At the derived from AMSET without the carriers' screening of phonons (r2SCAN's bands fitted to HSE06's, with spin-orbit coupling), and from the phonons' Boltzmann equation (r2SCAN+rVV10) level, HgCd2SeS2 in Cmc21 shows a peak figure of merit with electrons at 600 K for the lattice scaled from 300 K of 0.33. According to derived from AMSET without the carriers' screening of phonons (r2SCAN's bands fitted to HSE06's, with spin-orbit coupling), and from the phonons' Boltzmann equation (r2SCAN+rVV10), In4Se5 in C2 (temperature: 600, bands: hse06, carriers: electrons, doping: 19) has a peak figure of merit with electrons at 600 K for the lattice scaled from 300 K of 0.65. At the derived from AMSET without the carriers' screening of phonons (r2SCAN's bands fitted to HSE06's, with spin-orbit coupling), and from the phonons' Boltzmann equation (r2SCAN+rVV10) level, Cd4BeSe5 in I-4 shows a peak figure of merit with electrons at 600 K for the lattice scaled from 300 K of 0.12. According to derived from AMSET without the carriers' screening of phonons (r2SCAN's bands fitted to HSE06's, with spin-orbit coupling), and from the phonons' Boltzmann equation (r2SCAN+rVV10), BaCu2GeTe4 in P3121 (temperature: 300) has a peak figure of merit with electrons at 600 K for the lattice scaled from 300 K of 0.88.